ScSi$_2$ (Cmcm), [010]–[100] shear strain: +1.5% by r2SCAN => density of states N(E) averaged over approximately E$_F$ ± 0.2 eV 0.357 states/eV per atom, E(ε) − E(0) 0.991 meV atom⁻¹, shear stress 1.246 GPa
NbGe$_2$ (I4/mmm), (001) plane strained biaxially by +1.5%, remaining dimensions unchanged by PBEsol => density of states N(E) averaged over approximately E$_F$ ± 0.2 eV 0.324 states/eV per atom, mean Fermi speed 6.771 10⁵ m/s, E(ε) − E(0) 7.871 meV atom⁻¹, average in-plane stress (σ$_{xx}$ + σ$_{yy}$)/2 (tensile > 0) 5.287 GPa
Mn$_2$Au$_3$ (I4/mmm) by revTPSS => density of states N(E) averaged over approximately E$_F$ ± 0.2 eV 0.407 states/eV per atom, electron spin polarization in an energy window around E$_F$ -23.88 %, largest local magnetic moment (spin contribution) 3.926 μB
VNi$_5$Cu$_2$ (I4/mmm), (001) biaxial strain, ε = +1.2% by OFR2 => density of states N(E) averaged over approximately E$_F$ ± 0.2 eV 0.694 states/eV per atom